First-principles data

crystal & symmetry & system & method & remark & result \\
\hline
rhombohedral Sc$_{4}$IrNi$_{2}$Zn & R$\bar{3}$m, No. 166 & under uniaxial strain of -0.5% in the [1$\bar{1}$00] direction & PBEsol & - & density of states within about 0.2 eV of the Fermi level 0.620 states/eV per atom; energy relative to the unstrained cell 0.204 meV/atom; uniaxial stress, positive in tension -0.703 GPa \\
C2HgN2Se2 & P21/c & - & r²SCAN+D3(BJ)-ATM & - & energy of formation 0.3 eV/atom \\
monoclinic CaFeOTe & P2$_{1}$/m, No. 11 & biaxially strained by -1% in the (001) plane & HSE06 & - & calculated band gap 2.5 eV \\
Fe6Co2PtNi & P4mm & - & MACE-MPA-0 (machine-learned potential) & - & shear modulus (Hill average) 74.18 GPa; Young's modulus (Hill average) 197.6 GPa; elastic constant C11 262.3 GPa; elastic constant C12 139.4 GPa; elastic constant C13 182.3 GPa; elastic constant C33 235.2 GPa \\
monoclinic NaSnF$_{2}$Br & P2$_{1}$/m, No. 11 & - & HSE06 & - & mean distance from the Br site to its 9 nearest neighbours 3.265 Å \\
Mn14VCo & P4/mmm & - & MACE-MPA-0 (machine-learned potential) & - & volume 11 Å³/atom \\
tetragonal Li$_{3}$MgCd$_{4}$ & P$\bar{4}$m2, No. 115 & - & PET-OMAD-S (machine-learned potential) & - & shear modulus (Hill average) 20.97 GPa; Young's modulus (Hill average) 54.49 GPa; elastic constant C11 91.08 GPa; elastic constant C12 3.06 GPa; elastic constant C13 41.51 GPa; elastic constant C33 52.61 GPa \\
tetragonal Ta$_{5}$VAu$_{2}$ & P$\bar{4}$m2, No. 115 & - & PBEsol & - & net moment 0.2 μB/atom \\
tetragonal K$_{3}$NbO$_{4}$ & I$\bar{4}$2m, No. 121 & - & LDA & doubtful & hole mass (harmonic mean over directions) 5.435 m_e \\
post-perovskite Fe$_{2}$O$_{3}$ & Cmcm, No. 63 & biaxially strained by +2.4% in the (010) plane & PET-OMat-S (machine-learned potential) & - & energy relative to the unstrained cell 12.10 meV/atom; mean in-plane stress, positive in tension 7.943 GPa \\
cubic Pt$_{3}$Tl$_{7}$ & Im$\bar{3}$m, No. 229 & - & MACE-MPA-0 (machine-learned potential) & - & longitudinal speed of sound in a polycrystal 2.294 km/s; transverse speed of sound in a polycrystal 1.073 km/s; elastic Debye temperature 123.2 K \\
hexagonal Sc$_{2}$BiSb & P6$_{3}$/mmc, No. 194 & - & r²SCAN & - & density 6.563 g/cm³; mean distance to the nearest neighbour 2.965 Å \\
monoclinic As$_{2}$OS$_{2}$ & C2/m, No. 12 & - & OFR2 & doubtful: it includes the strain energy of another functional's geometry & energy of formation -0.4 eV/atom \\
hexagonal CrFeB$_{4}$ & P6/mmm, No. 191 & - & MS-PBEl & doubtful & energy of formation -0.2 eV/atom \\
W6CoPtNi4 & Amm2 & -4.5% biaxial strain in the (100) plane & HSE06 & - & volume 13 Å³/atom \\
hexagonal HgScAu & P6$_{3}$/mmc, No. 194 & - & SG4 & - & energy of formation -0.6 eV/atom \\
Ru4UB & P6/mmm & - & PBEsol & - & energy of formation 0.0 eV/atom \\
tetragonal Mn$_{3}$SiTe$_{4}$ & I$\bar{4}$2m, No. 121 & - & r²SCAN & not the ground state & net moment 1.7 μB/atom \\
rhombohedral La$_{2}$CdPtO$_{6}$ & R$\bar{3}$, No. 148 & under uniaxial strain of +2.4% in the [1$\bar{1}$00] direction & PET-OMAD-S+D3(BJ) (machine-learned potential) & - & volume 13 Å³/atom \\
trigonal Nb$_{3}$Co$_{2}$PdSi$_{3}$ & P3m1, No. 156 & - & MS1 & - & calculated band gap 0.0 eV \\
tetragonal LaAu$_{2}$Li$_{2}$ & I4/mmm, No. 139 & - & r²SCAN & - & density of states within about 0.2 eV of the Fermi level 0.454 states/eV per atom; shear modulus (Hill average) 19.57 GPa; Young's modulus (Hill average) 52.18 GPa; elastic constant C11 74.23 GPa; elastic constant C12 50.76 GPa; elastic constant C13 37.37 GPa \\
crystalline borazine (BNH$_{2}$) & - & at 1 GPa & rVV10 & - & calculated smallest direct gap 5.058 eV \\
monoclinic AgAu$_{3}$Sb & C2/c, No. 15 & - & HSE06 & - & energy of formation 0.0 eV/atom \\
trigonal Rb$_{2}$AgCrI$_{6}$ & P$\bar{3}$m1, No. 164 & AFM, alternating (0001) planes & r²SCAN & - & largest spin moment on one atom 3.221 μB; energy relative to the ferromagnetic start 2.08 meV per Cr atom \\